Computed values

Crystal & Symmetry & Theory & Result \\
\hline
YSc2Ru & Immm & r2SCAN & average imaginary part of the interband relative permittivity (800–2500 nm) 28 \\
Sc₂Pd₅Pt & Pbam, No. 55 & r2SCAN & formation energy from the elements -0.91 eV atom⁻¹ \\
Cu₂InAlSe₂S₂ & P1, No. 1 & r2SCAN & elastic stiffness constant C11 96.4 GPa; elastic stiffness constant C12 58.9 GPa; elastic stiffness constant C13 61.7 GPa; elastic stiffness constant C22 96.2 GPa; elastic stiffness constant C23 61.5 GPa; elastic stiffness constant C33 97.4 GPa \\
YFeGe₂ & Pnma, No. 62 & r2SCAN & Néel temperature T_N 680 K; T_MF 1080 K; θ_CW 665 K; bandwidth of the spin-wave dispersion 363 meV; maximum magnon velocity 41 km/s; minimum spin-wave velocity 29 km/s \\
Na₅LuW₄O₁₆ & I4₁/a, No. 88 & r2SCAN & convex hull distance ΔE_hull 0.0 meV per atom; E_coh 5.86 eV atom⁻¹; density ρ 5.87 g/cm3; formation energy E_f calculated with spin–orbit coupling (SOC) -2.507 eV atom⁻¹ \\
MgHf2Pt2 & P4/mbm & r2SCAN & interband imaginary permittivity ε″ at 0.5 eV 70; interband imaginary permittivity ε″ at 0.75 eV 65; interband imaginary permittivity ε″ at 1 eV 35; interband imaginary permittivity ε″ at 1.25 eV 29; interband imaginary permittivity ε″ at 1.5 eV 22; interband imaginary permittivity ε″ at 2 eV 15 \\
MnRhTaO₆ & P4₂nm, No. 102 & r²SCAN+U & magnitude of the Mn spin magnetic moment with spin-orbit coupling 2.63 μ_B \\
Ba6Ge2O & P21/c & r2SCAN & convex hull distance ΔE_hull 59 meV per atom; E_coh 3.53 eV atom⁻¹; density ρ 4.80 g/cm3 \\